DFT results

Na2ZrS3 in C2/m was studied in Boltzmann equation in r2SCAN+rVV10, where its fraction of the phonon thermal conductivity carried by interband tunneling at room temperature (r2SCAN BTE) equals 11.98 %, its highest-to-lowest directional ratio of lattice thermal conductivity κ_l at room temperature obtained by solving the BTE with r2SCAN force constants equals 1.66, its lowest directional κ_L at room temperature (r2SCAN, phonon BTE) equals 1.86 W m⁻¹ K⁻¹, its mean relative phonon linewidth at room temperature (BTE, r2SCAN) equals 2.74 % and its average κ_L at room temperature (BTE, r2SCAN) equals 2.52 W m⁻¹ K⁻¹. BaTiTeO6 in P312 was studied in Boltzmann equation in r2SCAN, where its fraction of the phonon thermal conductivity carried by interband tunneling at room temperature (r2SCAN BTE) equals 3.48 %, its highest-to-lowest directional ratio of lattice thermal conductivity κ_l at room temperature obtained by solving the BTE with r2SCAN force constants equals 1.71, its lowest directional κ_L at room temperature (r2SCAN, phonon BTE) equals 3.42 W m⁻¹ K⁻¹, its mean fractional phonon linewidth ⟨Γ/ω⟩ at room temperature from r²SCAN equals 1.7 % and its average lattice thermal conductivity at room temperature (r2SCAN) equals 5.05 W m⁻¹ K⁻¹.